Si(100)-(2×1):H with one H per dimer atom, reaction BuPO3H2 → O2P(OH)Bu* + H* (by O-H scission, opening one of the surface's Si-Si bonds; BuPO3H2 = butylphosphonic acid), surface cell area 1.18 nm² by rev-vdW-DF2//r2SCAN+rVV10 (remark: r2SCAN+rVV10 missed its lab check on barriers; a lower path may exist) → activation energy from the adsorbed state 1.05 eV, transition-state energy relative to the separated reactants 0.40 eV